DFT results

| Formula | Symmetry | Case | Theory | Remark | Result |
|---|---|---|---|---|---|
| clean Si(100)-p(2×2) with buckled dimers | - | etch step CHF3(g) → CHF2 (on 1 Si) + F (on 1 Si) (CHF3 breaking its C-F bond), 1.18 nm² cell | RPBE//r2SCAN+rVV10 | not checked against measurements; its electronic state is in doubt | ΔE_rxn (separated reactants → product, most favourable site found) -2.05 eV |
| hydroxylated low-cristobalite SiO₂(101) with 4.9 non-geminal silanols per nm² | - | etch step (*O)3SiF + HCl(g) → (*O)2SiClF + *OH (HCl breaking the Si-O back bond), 1.63 nm² cell | ωB97M-V//r2SCAN+rVV10 | not checked against measurements | ΔE_ads before reaction (negative if bound) -0.43 eV; reaction energy relative to the separated reactants 0.79 eV; ΔE_rxn (separated reactants → product, most favourable site found) 0.10 eV |
| bare Al(111) | - | Si atom (bonded to N and 3 C) of intact adsorbed SiMe3(NMe2), coverage 0.91 per nm² | RPBE ΔSCF on r2SCAN+rVV10 geometries | not checked against measurements; the hole is probably overscreened in this small cell | core-level Si 2p3/2 binding-energy shift (relative to Si bonded to N and 3 C in gaseous SiMe3(NMe2), after adding the adsorbate-free surface's work function) 0.05 eV |
| theta-CuAl2 | I4/mcm | Pt on Al's site | DFT-r2SCAN | not checked against measurements | defect relaxation volume -2.9 Å^3; dE_f/dε for biaxial strain in the (001) plane, tension positive -47 meV/%; formation energy change per unit tensile strain under [100] uniaxial stress -15 meV/% |
| amorphous InGaZnO₄ generated with a cooling rate of 270 K/ps | - | In atom (with a share of the trapped electrons; neighbours O at 2.07, 2.09 and 2.26 Å; nearest metal Ga at 2.63 Å; 3.97 Å from the defect) at interstitial H (charge -1; as a hydroxyl; nearest metals Ga at 2.2 Å, Ga at 2.3 Å, Ga at 2.6 Å, Zn at 2.7 Å and Ga at 2.8 Å) | r2SCAN ΔSCF | not checked against measurements; a learned potential made the glass; metals trap two of the electrons, and in HSE06 such forms are almost never as stable as charge +1; includes a lasting rearrangement of the glass; without the cell's charged background, about 0.2 eV higher per unit of positive charge | ΔEB(In 3d) with respect to the pristine-film In average 0.04 eV |
| non-crystalline In–Ga–Zn oxide with [In]:[Ga]:[Zn] = 5:1:6 | - | In atom (bonded to 5 O and 1 H; to 6 O without the defect; 1.85 Å from the defect) at an O vacancy holding two H (charge 0; as two H on metals; the missing O was bonded to 1 In and 3 Zn; nearest metals Zn at 1.9 Å, Zn at 1.9 Å, In at 2.1 Å, Zn at 2.2 Å and In at 3.6 Å) | DFT-r2SCAN | such values missed their lab check, which had only other elements; a learned potential made the glass | ¹¹⁵In quadrupolar coupling constant C_Q 108 MHz; quadrupole asymmetry parameter η 0.80 |
| gas-phase dissociation C2F5CH=CH2⁻ (much stretched) → CF3CFCHCH2 + F⁻ | - | parent molecule: 3,3,4,4,4-pentafluoro-1-butene | ωB97M-V//ωB97X-D3(BJ) | not checked against measurements; the ion is at best metastable; a dipole-bound anion wouldn't show in this basis | ΔE_diss(0 K) 0.91 eV |
| SiH2 adsorbed on bare Co(0001) | - | coverage 1.19 per nm², intact | r2SCAN+rVV10 | - | adsorption-induced deformation energy of the surface 0.09 eV; adsorbate deformation energy 0.25 eV; interaction energy of the deformed adsorbate and surface -4.43 eV; non-local van der Waals contribution to the adsorption energy -0.24 eV; ZPE change on adsorption 0.11 eV; highest harmonic wavenumber of the adsorbate 2195 cm^-1 |
| gaseous Sn(OH)(OiPr)⁺ | - | doublet, cation of: hydroxo(isopropoxo)tin | ωB97X-D3(BJ) | - | shortest distance from the central tin atom to a ligand oxygen atom 1.938 Å; longest Sn–O distance from the central atom to a ligand 2.219 Å; bond angle ∠(O–Sn–O) 84 degrees |
| BeO (beryllia) | P6₃mc | I1 stacking fault on (0001), under 3% compressive strain along the plane's normal, counting the work against that constant stress | LDA on r2SCAN geometries | - | electron potential-energy step across the fault, towards the cation face -0.185 eV |
| non-crystalline In–Ga–Zn oxide with [In]:[Ga]:[Zn] = 3:1:1 | - | O atom (bonded to 3 In at 2.12 to 2.14 Å), defect-free, quenched sample 4 | DFT-r2SCAN | such values missed their lab check; a learned potential made the glass | ¹⁷O quadrupole coupling constant (C_Q) 4.63 MHz; quadrupole asymmetry parameter η 0.72 |
| amorphous oxide of In and Zn in the atomic ratio 1:1 | - | O atom (bonded to 2 In and 2 Zn; 3.93 Å from the defect) at interstitial H (charge +1; as a hydroxyl; nearest metals In at 2.5 Å, In at 2.6 Å, In at 2.9 Å, In at 3.2 Å and Zn at 3.2 Å) | DFT-r2SCAN | such values missed their lab check; a learned potential made the glass; includes a lasting rearrangement of the glass; the sign means little, as η is near 1 | ¹⁷O quadrupole coupling constant (C_Q) -1.52 MHz; quadrupole asymmetry parameter η 0.90 |
| CoSi₂ (cobalt disilicide) | - | A step (close-packed, with a square microfacet) on the (111) surface, fluorite structure, unreconstructed, terrace ending in a whole Si-Co-Si layer, one layer high, from the vicinal (335) surface with terraces 11.9 Å wide, lowest-energy edge termination in PBEsol at midway chemical potentials, whose least coordinated atom is Si with 5 neighbours, with 1 more Si atom per period than the crystal and its terraces would have | LDA on rescaled PBEsol geometries | such dipoles came out smaller than the few measured ones | step dipole per period along the edge (positive values lower the work function) 0.271 D |
| bare (100) surface of TiN | - | ordered monolayer of the carboxylic acid C5H10O2 (R-COOH → RCOO* + ½ H2, R = butyl), 4.48 molecules per nm², 2 per cell | optB88-vdW on rev-vdW-DF2 geometries | not checked against measurements | grafting energy per molecule from the vapour onto the ungrafted surface (favourable when negative) -2.87 eV |
| tetragonal diplatinum silicide | - | r2SCAN structure | r2SCAN with spin–orbit coupling + Boltzmann transport with a constant mean free path | not checked against measurements | orbital MR (B ⊥ I, Bλ = 100 T nm, three-axis average) 0.61 %; orbital MR (B ⊥ I, Bλ = 1000 T nm, three-axis average) 20 %; longitudinal orbital magnetoresistance Δρ/ρ at Bℓ = 100 T nm, averaged over three axes 0.23 %; longitudinal orbital magnetoresistance Δρ/ρ at Bℓ = 1000 T nm, averaged over three axes 9.7 % |
| non-crystalline In–Ga–Zn oxide with [In]:[Ga]:[Zn] = 2:1:1 | - | O atom (neighbours Ga at 1.94 Å (which has 5 O), Zn at 2.00 Å (5 O), In at 2.10 Å (5 O)), defect-free, quenched sample 1, 1 eV broadening, energy scale calibrated to ZnO's measured peak | r2SCAN with half a core hole | not checked against measurements; a learned potential made the glass | O K-edge XAS peak cross-section (1st of 3 peaks) 1.08 Mb; absolute height of the 2nd of 3 peaks in the oxygen K-edge absorption spectrum 1.01 Mb; photoabsorption cross-section σ at the 3rd of 3 O K-edge peaks 0.67 Mb |